Simulation summary

1. Cl-covered Ge(001)-2×1, reaction PH3(g) + Cl* → PH2* + HCl(g) (exchange with a surface group; the two bonds swap partners) at a surface Ge atom, 2.56 nm² cell: r2SCAN+rVV10 (remark: not checked against measurements) adsorption energy prior to reaction, negative for binding -0.14 eV, energy of the separated products relative to the separated reactants 0.13 eV, E_rxn with the gaseous product still adsorbed, relative to the separated reactants 0.03 eV, energy needed to release the adsorbed product into the gas phase 0.10 eV